Calculated properties

At the r²SCAN ΔSCF on r²SCAN+rVV10 geometries level, a C atom (in C9H24HfN3; bonded to 3 H and N; one of 3 alike) of the adsorbed product of the step O-H* + Hf(NEtMe)4 → O-Hf(NEtMe)3* + HNEtMe on hydroxylated hexagonal La<sub>2</sub>O<sub>3</sub>(0001) with a surface OH concentration of 10.0 × 10¹⁴ cm⁻² (coverage 0.83 per nm²) (remark: not checked against measurements; one of several forms of this termination; the surface is metastable, as it has a lower form; the product may have lower forms) shows an initial-state part of the C 1s shift relative to C bonded to 3 H and N in gaseous Hf(NEtMe)4, a mean over 4 such atoms of -0.67 eV.
At the RPBE//r²SCAN+rVV10 level, the reaction F(g) → F(surface) on Ru(10-10) surface carrying 8.7 adsorbed fluorine atoms per nm², with no termination before adsorption (0.92 nm² cell) (remark: r2SCAN+rVV10 missed its lab check; its electronic state is in doubt; r2SCAN+rVV10's magnetism here may be an artefact) shows a coverage-averaged reaction energy, 0 → this coverage of -3.78 eV.
According to RPBE//rev-vdW-DF2, the reaction CH3OH* → CH3* + OH* on Mo(110) precovered with 1.8 CH2CHCHCH2 per nm² (1.12 nm² cell) (remark: not checked against measurements; the layer has a lower arrangement that the search missed) has a surface reaction energy ΔE, each adsorbate in its own cell of -1.53 eV.
At the rev-vdW-DF2//r²SCAN+rVV10 level, the reaction O-H* + SiHMe3 → O-SiMe3* + H2 (first ligand exchange) on hydroxylated α-Al<sub>2</sub>O<sub>3</sub>(0001) with 15.3 bridging OH per nm² (1.37 nm² cell) (remark: r2SCAN+rVV10 missed its lab check on barriers) shows an E<sub>act</sub> (adsorbed reactants → TS) of 1.66 eV, a saddle-point energy relative to the reactant asymptote of 1.23 eV, a back-reaction barrier from the surface-bound products of 0.93 eV and an overall barrier height including desorption, max(E<sub>j</sub> − E<sub>i</sub>) over all states i and later states j of 1.66 eV.
At the rev-vdW-DF2 level, the reaction NiCp(NO)* → Ni(Cp)* + NO* on Ni/Si-terminated NiSi(111) precovered with 5.2 Cl per nm² (1.16 nm² cell) (remark: the layer rearranges into a higher form than its reference, and a lower one may exist; the search may have missed a lower arrangement of the layer) shows a Ni-N bond length in the transition state (breaking bond) of 2.87 Å, a magnitude of the TS imaginary frequency with the slab atoms held fixed of 53 cm^-1, a transition-state net Bader charge of the adsorbate of -2.02 e and a ZPE correction to the forward barrier of -0.01 eV.
At the DD-RSH-CAM level, Fe incorporated on the As sublattice (FeAs) in α-As<sub>2</sub>Te<sub>3</sub> (on the 4i site with 6 Te neighbours at a mean 2.88 Å) (remark: this charge state isn't settled) shows a nearest-neighbour Fe–Te distance, charge state 0 of 2.75 Å, an off-centre displacement of the Fe atom at charge 0 of 0.11 Å, a nearest-neighbour Fe–Te distance, charge state -1 of 2.81 Å and an off-centre displacement of the Fe atom at charge -1 of 0.10 Å.
At the DD-PBE0 on r²SCAN geometries level, interstitial Rh in amorphous Zn<sub>2</sub>SiO<sub>4</sub> (Fermi level at mid-gap) (remark: not checked against measurements; a learned potential made the glass) shows a q of the most stable charge state of 3 e.
At the DFT (r2SCAN) level, an O atom (bonded to 2 In and 1 Ga; 3.91 Å from the defect) at interstitial H (charge -1; as H on metal; nearest metals Zn at 1.8 Å, In at 1.9 Å, Ga at 2.9 Å, Zn at 2.9 Å and In at 3.1 Å) in amorphous 1:4:1 indium-gallium-zinc oxide (remark: not checked against measurements; a learned potential made the glass; usually not the lowest form at this charge; without the cell's charged background, about 0.2 eV higher per unit of positive charge; with the core hole its sign may differ) shows an initial-state O 1s core-level binding energy shift relative to the O average in the defect-free film of -0.12 eV and a defect-induced initial-state shift in the O 1s binding energy of the same atom of -0.03 eV.
According to LAK ΔSCF on r²SCAN geometries, an In atom (neighbours O at 2.10, 2.12, 2.15 and 2.23 Å; H at 1.84 Å; nearest metal In at 3.17 Å; 1.84 Å from the defect) at an O vacancy holding two H (charge 0; as two H on metals; the missing O was bonded to 3 In and 1 Zn; nearest metals In at 2.2 Å, Zn at 2.2 Å, In at 2.3 Å, In at 2.5 Å and Ga at 3.2 Å) in amorphous 4:1:1 indium-gallium-zinc oxide (remark: not checked against measurements; a learned potential made the glass) has a core-electron binding energy shift ΔCEBE of In 3d from the In mean in the defect-free film of 0.15 eV.
According to DD-PBE0 on HSE06 geometries, F on O's site next to F on O's site in alpha-quartz GeO2 (space group P3121) (charge -1, spin 1/2, about C1 symmetry, nucleus: Ge with 2 O at 1.82 Å, 1 F at 1.83 Å and 1 Ge at 2.67 Å, with the most spin) (remark: this charge is never the stable one; the isotropic part lacks core polarization) has an isotropic ⁷³Ge hyperfine constant of -698 MHz and a ⁷³Ge anisotropic hf coupling A<sub>aniso</sub> (A∥ = A<sub>iso</sub> + 2A_aniso) of -10.2 MHz.
At the DFT (PBEsol) level, the band of the symmetric N-C stretch of CH3 bonded to N (mixed with the rock of CH3 bonded to N; Si-N stretch of N bonded to two C and Si; one mode per cell) at the reacting site after the step SiMe3(NMe2) → SiMe3* + NMe2* on clean β-Si<sub>3</sub>N<sub>4</sub>(0001) surface (1.5 nm² cell) (remark: not checked against measurements; the product may have lower forms) shows an IR intensity per cell with the field normal to the surface of 24 km/mol.
At the hybrid DFT (HSE06) level, the C–Ta complex (CO–TaHf) in monoclinic HfO<sub>2</sub> (charge +2, spin 1/2, on the O site with 3 Hf at a mean 2.08 Å, about C1 symmetry, nucleus: Hf with 7 O at 2.03 to 2.24 Å, 3.11 Å from the atom with the most spin) (remark: hardly checked against measurements for such a metal; the isotropic part lacks core polarization) shows a ¹⁷⁷Hf isotropic hyperfine parameter a<sub>iso</sub> of 27.5 MHz and a ¹⁷⁷Hf anisotropic hyperfine parameter b (A∥ = a + 2b) of 1.93 MHz.
At the G0W0@ωB97X-D3(BJ)//ωB97X-D3(BJ) level, gaseous Y(NEtMe)2(OH) (name: bis(ethylmethylamido)(hydroxo)yttrium) (remark: not checked against measurements) shows a binding energy of occupied level 13 counted down from the HOMO, degenerate levels counted once of 15.3 eV, a binding energy of occupied level 14 counted down from the HOMO, degenerate levels counted once of 15.5 eV, a binding energy of occupied level 15 counted down from the HOMO, degenerate levels counted once of 18.8 eV, a binding energy of occupied level 16 counted down from the HOMO, degenerate levels counted once of 21.0 eV, a binding energy of occupied level 17 counted down from the HOMO, degenerate levels counted once of 23.7 eV and a binding energy of occupied level 18 counted down from the HOMO, degenerate levels counted once of 26.5 eV.
At the r²SCAN+rVV10 with HSE06 band edges level, Sr incorporated on the Mo sublattice (SrMo) in 2H-MoTe<sub>2</sub> (remark: not converged with the cell's size) shows a zero-phonon line for electron capture in charge state 0 of 0.79 eV, a lattice reorganization energy λ (e⁻ capture, initial q = 0) of 0.06 eV and a full width at half maximum of the emission band at 300 K for electron capture at charge 0 of 0.13 eV.
According to DFT (r2SCAN), B incorporated on the Al sublattice (BAl) in YAG (Y<sub>3</sub>Al<sub>5</sub>O<sub>12</sub>) (space group Ia-3d, #230) (on the 24d site with 4 O neighbours at a mean 1.77 Å) has an off-centre displacement of the B atom at charge +1 of 0.56 Å.
According to DFT (PBEsol), the band of the N-Si stretch of Si bonded to three C and N (mixed with the Ti-N stretch of N bonded to Si and five Ti; motion of the slab's own bonds; one mode per cell) at the reacting site after the step SiMe3Cl → SiMe3* + Cl* on adsorbate-free TiN(100) (1.2 nm² cell) (remark: the product may have lower forms) has an avg. bond length (stretching bonds) of 1.774 Å.
At the ωB97X-D3(BJ) level, the TS‡ of the gas-phase silylation SiH<sub>4</sub> + V(N(CH<sub>3</sub>)<sub>2</sub>)4 → HN(CH<sub>3</sub>)<sub>2</sub> + V(N(CH<sub>3</sub>)<sub>2</sub>)3(SiH<sub>3</sub>) (doublet path) shows a distance between the H and N atoms of the bond being made of 1.20 Å and a Mayer bond order of the developing hydrogen–nitrogen bond of 0.47.
According to rev-vdW-DF2//r²SCAN+rVV10, the reaction MoO2Cl* → MoO2* + Cl* (further dissociation; following MoO2Cl2 → MoO2Cl* + Cl*; the grafted Mo is bonded to one Si of the surface) on clean buckled-dimer Si(100)-p(2×2) (1.18 nm² cell) (remark: not checked against measurements; its electronic state is in doubt) has a ΔE<sub>r</sub> to the product at the lowest-energy site found of 0.35 eV.
According to rev-vdW-DF2, an AbC AbC-stacked parallel bilayer of CdI<sub>2</sub>-structured ZnCl<sub>2</sub> on PtS<sub>2</sub> (sites lettered from the bottom, anions in capitals, strained to a common lattice) (remark: not checked against measurements) has an energy of the valence band top measured from the vacuum level above of -6.318 eV and an energy of the conduction band bottom with the top-side vacuum level set to zero of -4.588 eV.
At the optB88-vdW//rev-vdW-DF2 level, the reaction CH3CH2NH2* → CH2CH2NH2* + H* on Co/Si-terminated CoSi2(110) (remark: not checked against measurements) shows a surface reaction energy ΔE, each adsorbate in its own cell of 0.03 eV.
At the RPBE level, an adsorbed cobalt cluster of 4 atoms on clean RuAl(110) (lowest form found, unreacted with the surface) (remark: the same calculation in r2SCAN+rVV10 missed its lab check; a larger cell may hold a lower, longer shape) shows an energy released per atom when isolated adatoms aggregate into the cluster (positive if exothermic) of 0.28 eV, a binding energy of one atom to the rest of the adsorbed cluster, relative to an isolated adatom (positive if bound) of 0.67 eV, an energy per atom relative to the bulk metal of 0.63 eV, an average binding energy per atom of the supported cluster, free-atom reference (positive = bound) of 3.72 eV and a fragmentation energy, N → 2 + 2 atoms, both fragments adsorbed of 0.98 eV.
At the PBE0-D3(BJ)//ωB97X-D3(BJ) level, the gas-phase oxidative addition Rh(C<sub>2</sub>H<sub>4</sub>)(acac) + HF → RhH(C<sub>2</sub>H<sub>4</sub>)(acac)F (acac: acetylacetonate) (remark: the same calculation in ωB97M-V missed its lab check on activation energies) shows an enthalpy barrier at 298 K with respect to the free reactants on the singlet potential energy surface of 7.7 kJ/mol.
According to LAK on r²SCAN geometries, an O atom (bonded to 3 Ga; 3.26 Å from the defect) at an O vacancy holding two H (charge +2; as one H on metal and a hydroxyl; the missing O was bonded to 2 Ga and 1 Zn; nearest metals Ga at 1.7 Å, Zn at 2.1 Å, Ga at 2.9 Å, Ga at 3.1 Å and Zn at 3.3 Å) in amorphous 1:2:1 indium-gallium-zinc oxide (remark: such values missed their lab check; a learned potential made the glass; includes a lasting rearrangement of the glass) has a ¹⁷O QCC (C_Q) of 3.78 MHz.
According to harmonic transition-state theory on optB88-vdW//rev-vdW-DF2, the loss of one O atom from adsorbed CCHCHO to the Pt(111) surface, leaving CHCHC* and O* (remark: the same calculation in rev-vdW-DF2 missed its lab check on barriers) has a log₁₀ of the forward rate constant k<sub>f</sub> (s⁻¹) at 200 °C of -8.6, a log₁₀ of the forward rate constant k<sub>f</sub> (s⁻¹) at 300 °C of -4.8, a log₁₀ of the forward rate constant k<sub>f</sub> (s⁻¹) at 400 °C of -2.2 and a log10 of the reverse rate constant in s⁻¹ at 300 °C, per site at unit coverages of 3.4.